Relaxed structures from a DFT study of an ordered monolayer of the alcohol C12H26O (R-OH → RO* + H*, R = dodecyl, H* on a surface anion) on bare rutile TiO2(110)

They can include metastable forms, forms that only their symmetry keeps from distorting, and reference structures, such as a clean host or a free molecule. Many lattices were held, and may come from another functional. Learned potentials proposed many of the starting structures, and made any amorphous part.

A slab (12 C, 30 H, 27 O and 12 Ti atoms), relaxed in rev-vdW-DF2 with the first 18 atoms held:
81
Lattice="-6.2106 3.4867 0 -4.7614 -3.4867 0 0 0 48" pbc="T T F"
H -10.278 0.504 1
H -7.898 2.247 1
H -7.152 -0.232 1.433
H -4.771 1.511 1.433
O -8.488 1.582 1.391
O -6.107 3.325 1.391
O -6.676 -0.872 2.001
O -4.296 0.872 2.001
Ti -2.381 -1.743 3.27
O -4.321 -1.591 3.27
O -9.032 -0.152 3.27
Ti -5.486 0 3.27
Ti 0 0 3.27
O -1.94 0.152 3.27
O -6.651 1.591 3.27
Ti -3.105 1.743 3.27
O -6.676 -0.872 4.538
O -4.296 0.872 4.538
O -8.553 1.715 5.304
O -6.179 3.451 5.303
O -4.713 -1.046 6.532
Ti -6.661 -0.886 6.547
O -2.325 0.703 6.538
Ti -7.396 2.571 6.465
O -8.582 -0.736 6.603
Ti -9.851 0.779 6.617
O -6.215 1 6.606
Ti -4.257 0.826 6.698
O -2.383 -1.721 7.84
O -10.945 0.007 7.888
O -6.592 -0.954 8.574
O -4.22 0.781 8.582
Ti -8.547 1.711 9.624
Ti -7.746 -1.764 9.927
O -8.934 -0.168 9.866
Ti -5.471 -0.122 9.926
O -6.638 1.523 9.895
O -1.916 0.065 10.02
O -4.22 -1.637 10.056
Ti -6.134 3.386 10.069
O -6.628 -0.914 11.109
O -4.321 0.928 11.223
H -4.828 1.591 11.753
O -5.976 3.259 11.884
H -4.325 -1.837 12.726
C -4.189 -2.902 13.002
H -2.158 0.184 13.057
H -9.325 0.423 13.236
H -6.629 -1.803 13.939
C -1.777 0.583 14.015
C -5.066 -3.282 14.186
H -4.57 0.213 14.2
H -6.422 2.601 14.342
H -4.656 -2.798 15.092
C -4.09 0.531 15.148
H -4.118 1.639 15.149
H -2.604 -1.044 15.173
C -2.634 0.063 15.171
H -6.842 0.209 15.416
H -2.177 0.374 16.132
H -4.867 -1.108 16.326
C -4.894 -0.003 16.337
C -6.348 0.464 16.376
H -6.377 1.568 16.45
H -9.09 0.139 16.605
H -4.389 0.297 17.277
H -7.156 -1.237 17.451
C -7.158 -0.133 17.53
C -8.599 0.375 17.571
H -8.595 1.479 17.647
H -0.372 0.097 17.734
H -6.656 0.102 18.49
H -4.69 2.179 18.638
C -4.667 -3.166 18.713
C -9.44 -0.203 18.71
H -4.65 -2.063 18.794
H -8.961 0.035 19.68
C -0.767 -0.263 19.831
H -1.798 0.126 19.794
H -7.031 2.125 19.759
H -0.352 -0.016 20.822
